## hydroxylated (101) face of α-cristobalite SiO2 with 4.9 OH nm⁻² present as single silanols, band of the bend of OH bonded to Si (mixed with the motion of the slab's own bonds; Si-O stretch of OH bonded to Si; 2 modes per cell) at the reacting site before the step O-H* + Ru(EtCp)(dmpd) → O-Ru(EtCp)* + Hdmpd (dmpd = 2,4-dimethylpentadienyl), 1.6 nm² cell
r2SCAN+rVV10 results
remark: such values missed their lab check in r2SCAN+rVV10
lowest harmonic normal-mode frequency within the band: 957 cm⁻¹
ω_harm (highest mode of the band): 983 cm⁻¹

## isolated neutral He–Br atom pair, lowest electronic state found, spin-unrestricted
scalar-relativistic r2SCAN results
Nα − Nβ at R = 0.7 Å: 1
Nα − Nβ at R = 0.8 Å: 1
Nα − Nβ at R = 0.9 Å: 1
Nα − Nβ at R = 1 Å: 1
Nα − Nβ at R = 1.1 Å: 1
Nα − Nβ at R = 1.2 Å: 1

## the reaction NH2* → NH* + H* on Ni/Si-terminated NiSi(010) (axes b < a < c)
harmonic transition-state theory on optB88-vdW//rev-vdW-DF2 results
remark: the same calculation in rev-vdW-DF2 missed its lab check on barriers
log10 kf(200 °C) in s⁻¹: 3.6
log10 kf(300 °C) in s⁻¹: 5.3
log10 kf(400 °C) in s⁻¹: 6.5
300 °C reverse rate constant per site at unit coverages, log10(k/s⁻¹): 1.4

## short-circuited Ru(0001)/Pca2_1-ZrO2(111)/Ru(0001) heterostructure, 6 cation planes thick, hcp Ru strained to fit the film, abrupt single-domain model, polarization counted from cubic fluorite, planes counted from the interface that the polarization points away from
r2SCAN+rVV10 results
remark: not checked against measurements
layer-resolved out-of-plane cation–anion polar shift (cation layer 1): 0.17 Å
layer-resolved out-of-plane cation–anion polar shift (cation layer 2): 0.19 Å
layer-resolved out-of-plane cation–anion polar shift (cation layer 3): 0.18 Å
layer-resolved out-of-plane cation–anion polar shift (cation layer 4): 0.19 Å
layer-resolved out-of-plane cation–anion polar shift (cation layer 5): 0.18 Å
layer-resolved out-of-plane cation–anion polar shift (cation layer 6): 0.23 Å